We ran PBEsol on Lu2YAlO6 (R-3) and found that its directionally averaged hole effective mass (harmonic mean) is 2.023 m_e, its arithmetic mean of the Voigt and Reuss shear moduli is 74.21 GPa, its aggregate Young's modulus Y (VRH) is 189.9 GPa, its single-crystal elastic constant C11 is 330.4 GPa, its single-crystal elastic constant C12 is 127.0 GPa and its single-crystal elastic constant C13 is 56.31 GPa.